Simulation summary

AM05 gives ScPtZn [I4mm] a DOS within ~0.2 eV of E<sub>F</sub> of 0.371 states/eV per atom and a ⟨v<sub>F</sub>⟩ of 4.766 10⁵ m/s. PBEsol gives AgCdScY [P4mm] (remark: without LO-TO splitting) a highest optical phonon frequency at Γ of 186 cm⁻¹. WC predicts that Al<sub>9</sub>Nb<sub>2</sub>Ta [Fmmm] has a DOS within ~0.4 eV of E<sub>F</sub> of 0.172 states/eV per atom. HSE06+BSE gives K<sub>3</sub>H<sub>2</sub>F [P-3m1] a binding energy of the lowest Q = 0 exciton of 1.328 eV, an E<sub>X</sub> (lowest bright state) of 3.789 eV and a n<sub>BSE</sub>(589 nm) of 1.803. r2SCAN gives SrCaS2 [R-3m] a density of 3.137 g/cm3, a nearest-neighbor distance averaged over all atoms of 2.914 Å, a unit cell dimension a of 4.155 Å, a c of 20.38 Å and a mean S-site bond distance (CN = 6) of 2.940 Å. PBEsol gives GaAgTi<sub>2</sub> [Fm-3m] a formation energy per atom of -0.20 eV per atom. PBEsol predicts that Sn2Si3Ge3 [Pm] (+2% uniaxial strain along [001], other dimensions held) (remark: without LO-TO splitting) has a highest optical phonon frequency at Γ of 374 cm⁻¹. PBEsol predicts that PbCd3S2Te2 [P3m1] has a m<sub>h</sub>* (harmonic average over directions) of 0.287 m_0. HSE06 gives AlRhRu [Cmcm] a formation energy per atom of -0.36 eV per atom. BEEF-vdW gives Al2Rh [Pmmm] a mean atomic volume of 14.4 A^3/atom. r²SCAN+D3(BJ) predicts that Ca<sub>2</sub>SiGeO<sub>6</sub> [Fm-3m] has a formation energy per atom of -2.83 eV per atom. PBEsol gives Mo<sub>2</sub>GeN [P6<sub>3</sub>/mmc] (remark: doubtful: it relaxed to a cell whose proportions differ from the given one's by over 8%) a DOS within ~0.2 eV of E<sub>F</sub> of 0.865 states/eV per atom. PBEsol gives SnCuPdZr [F-43m] a mean atomic volume of 16.9 A^3/atom. WC predicts that AgHfZr [P4/nmm] (on the lattice of ZrTaAg) has a DOS within ~0.2 eV of E<sub>F</sub> of 1.239 states/eV per atom. HSE06 predicts that BiAgOSe [P4/nmm] (-3% biaxial strain in the (110) plane) has an out-of-plane strain normal to (110) of 2.154 %. PET-MAD-S 1.6 (machine-learned potential) gives Ga<sub>4</sub>N<sub>3</sub>As [P3m1] (-1.5% uniaxial strain along [1-100]) an E<sub>strained</sub> − E<sub>unstrained</sub> of 1.478 meV atom⁻¹ and a uniaxial stress (tension positive) of -2.344 GPa. PBEsol+SOC predicts that CoAg2SnTe4 [I-42m] (remark: not the ground state) has a total magnetic moment per atom of 0.32 μB/atom. r²SCAN+SOC predicts that Ag<sub>4</sub>ScHf<sub>3</sub> [I4mm] has a DOS within ~0.2 eV of E<sub>F</sub> of 0.617 states/eV per atom. LDA gives BiMgCa<sub>2</sub>As [Cmc2<sub>1</sub>] a calculated VBM–CBM gap of 0.31 eV. rVV10 predicts that rock-salt ZrN [Fm-3m] (remark: without LO-TO splitting) has a highest optical phonon frequency at Γ of 466 cm⁻¹. r2SCAN gives NiFeSi<sub>8</sub> [Cmmm] (remark: without LO-TO splitting) a highest optical phonon frequency at Γ of 470 cm⁻¹. HSE06 predicts that TiAg<sub>4</sub>Te<sub>2</sub>S<sub>2</sub> [C2] has an average bond length from Te to its 5 closest atoms of 2.788 Å and an average bond length from S to its 5 closest atoms of 2.520 Å. SG4 predicts that Na<sub>2</sub>RbCs<sub>3</sub>As<sub>2</sub> [P3m1] has a formation energy per atom of -0.27 eV per atom. GW (G0W0 from HSE06) predicts that Ga4Sn2TeS [I-4] has a calculated VBM–CBM gap of 0.79 eV.